Simulation summary

tetragonal CHN by DFT (LDA) -> minimum optical phonon frequency ω_min at the Γ point (imaginary modes negative) 269.1 1/cm